PBEsol gives polar orthorhombic ZrO2 (+3% isotropic strain within the (100) plane) a direction-averaged hole mass m_h (harmonic mean) of 1.786 m0, a total energy per atom referenced to zero strain of 25.90 meV/atom and a ⟨σ_∥⟩ (tension positive) of 12.23 GPa.
BLYP gives HfZrPb2O6 (#99) a direction-averaged hole mass m_h (harmonic mean) of 0.738 m0.
LDA (VWN) predicts that ordered Ga0.5Al0.5P (#115) (lattice fixed to that of InAlP2) has a direction-averaged hole mass m_h (harmonic mean) of 0.190 m0.
PBEsol predicts that SiO2 (#1) (-3.6% isotropic strain within the (001) plane) (remark: doubtful) has a direction-averaged hole mass m_h (harmonic mean) of 5.091 m0.
PBEsol gives Ba4HfSnO8 (C2/m) (remark: doubtful) a direction-averaged hole mass m_h (harmonic mean) of 1.629 m0.
PBEsol predicts that spinel Y2CdSe4 ([110], [001] shear strain component = +1.5%) has a direction-averaged hole mass m_h (harmonic mean) of 0.325 m0, a total energy per atom referenced to zero strain of 0.463 meV/atom and a shearing stress of 0.351 GPa.
LDA predicts that HfGe2SiO8 (#47) has a direction-averaged hole mass m_h (harmonic mean) of 1.666 m0.
RPBE gives K2NiF4-type ZrSr2O4 (+2.4% biaxial (001) strain at constant perpendicular cell length) a direction-averaged hole mass m_h (harmonic mean) of 1.604 m0, a total energy per atom referenced to zero strain of 13.02 meV/atom and a ⟨σ_∥⟩ (tension positive) of 5.344 GPa.
PBEsol gives zincblende AlP (lattice fixed to that of GaP) a direction-averaged hole mass m_h (harmonic mean) of 0.346 m0.
PBEsol predicts that SnZr2HfO8 (#21) (remark: doubtful) has a direction-averaged hole mass m_h (harmonic mean) of 2.595 m0.
PBE gives NbTaLiRbO6 (#160) a direction-averaged hole mass m_h (harmonic mean) of 1.528 m0.
LDA gives TiZrHf2O8 (#3) (uniaxial [001] strain of +1.6%) (remark: doubtful) a direction-averaged hole mass m_h (harmonic mean) of 3.066 m0.
rSCAN predicts that AlGa2BN4 (#6) (-3% isotropic strain within the (001) plane) (remark: doubtful) has a direction-averaged hole mass m_h (harmonic mean) of 0.610 m0.
revPBE gives YNaGe2O6 (#123) (P = 4 GPa) a direction-averaged hole mass m_h (harmonic mean) of 1.769 m0.
revPBE+D3(BJ) gives Ba8As4OH2 (#139) a direction-averaged hole mass m_h (harmonic mean) of 0.315 m0.
PBE gives Sc2LuAlO6 (R3) a direction-averaged hole mass m_h (harmonic mean) of 1.927 m0.
PBEsol gives AlScB2N4 (#156) a direction-averaged hole mass m_h (harmonic mean) of 0.829 m0.
r²SCAN gives NbGaO4 (#115) (remark: doubtful) a direction-averaged hole mass m_h (harmonic mean) of 1.095 m0.
PBE+D3(BJ) gives ordered Ge2.5Si0.5N4 (#6) (P = 20 GPa) a direction-averaged hole mass m_h (harmonic mean) of 2.128 m0.
PBE predicts that ordered Ge0.3Si0.7 (#8) (uniaxial [100] strain of +1.2%) has a direction-averaged hole mass m_h (harmonic mean) of 0.173 m0, a total energy per atom referenced to zero strain of 1.377 meV/atom and a uniaxial normal stress (compression negative) of 1.747 GPa.
r2SCAN+D3(BJ)-ATM gives GeSi5N8 (I-4) (+3% biaxial strain in the (100) plane) (remark: doubtful) a direction-averaged hole mass m_h (harmonic mean) of 1.371 m0.
PBEsol predicts that ordered Zr0.5Ti0.5O2 (#5) (lattice fixed to that of ZrSnO4) has a direction-averaged hole mass m_h (harmonic mean) of 1.502 m0.
r²SCAN gives Al5InN6 (#8) (remark: doubtful) a direction-averaged hole mass m_h (harmonic mean) of 1.062 m0.
PBEsol gives Cd2SnSiO6 (R3) (-1.2% biaxial strain in the (10-10) plane) (remark: doubtful) a direction-averaged hole mass m_h (harmonic mean) of 2.551 m0.